DFT-r2SCAN run on NiCu7 (Fm-3m) finished: cell volume per atom = 11.3 Å^3/atom
DFT-r2SCAN run on La5Th3Ge6 (P1) finished: cell volume per atom = 28.4 Å^3/atom
r2SCAN+rVV10 run on InGaSeS2 (P-3m1) finished: cell volume per atom = 23.5 Å^3/atom
DFT-r2SCAN run on KBaScMoO6 (P4/nmm) finished: cell volume per atom = 13.3 Å^3/atom
DFT-r2SCAN run on SrY2Zr6N9 (R-3m) finished: cell volume per atom = 13.1 Å^3/atom
DFT-r2SCAN run on CsAcSiO4 (Pnma) finished: cell volume per atom = 16.4 Å^3/atom
DFT-r2SCAN run on RuO3 (R-3c) finished: cell volume per atom = 10.9 Å^3/atom
DFT-r2SCAN run on TbCu2Si2 (I4/mmm) finished: cell volume per atom = 15.6 Å^3/atom
optB86b-vdW run on SrInI2F (P4/nmm) finished: cell volume per atom = 30.3 Å^3/atom
DFT-r2SCAN run on LiAuSi (F-43m) finished: cell volume per atom = 16.8 Å^3/atom
DFT-HSE06 run on Tl2WO6 (P-1) finished: cell volume per atom = 13.4 Å^3/atom
DFT-r2SCAN run on Zr7C3S6 (P-31m) finished: cell volume per atom = 17.5 Å^3/atom